Task: estimate the HSE06 result for MgAl2SeS3 in Cm.
Answer: Hill shear modulus 22.37 GPa, Young's modulus (Voigt–Reuss–Hill average) 57.46 GPa, mixing energy relative to MgAl2Se4 and MgAl2S4 in the I-42m structure 3.839 meV per atom, VRH Poisson's ratio 0.284, polycrystalline longitudinal elastic wave velocity v_l 5.294 km/s and transverse sound velocity v_t of the polycrystalline aggregate 2.907 km/s

Task: estimate the PET-MAD-S 1.6 (machine-learned potential) result for Zr2ZnIn in P4/mmm.
Answer: Hill shear modulus 29.50 GPa, Young's modulus (Voigt–Reuss–Hill average) 79.88 GPa, elastic constant C11 120.5 GPa, elastic constant C12 67.32 GPa, elastic constant C13 85.04 GPa and elastic constant C33 104.2 GPa

Q: What does PET-OMat-S (machine-learned potential) give for Nb3MoN4 in P-6m2?
A: The Hill shear modulus is 165.9 GPa, the Young's modulus (Voigt–Reuss–Hill average) is 424.4 GPa, the elastic constant C11 is 523.8 GPa, the elastic constant C12 is 229.9 GPa, the elastic constant C13 is 198.4 GPa and the elastic constant C33 is 579.2 GPa.

Q: What does PET-OMat-S (machine-learned potential) give for W4CoCuAl10 in Pmmm?
A: The Hill shear modulus is 93.71 GPa, the Young's modulus (Voigt–Reuss–Hill average) is 232.4 GPa and the VRH Poisson's ratio is 0.240.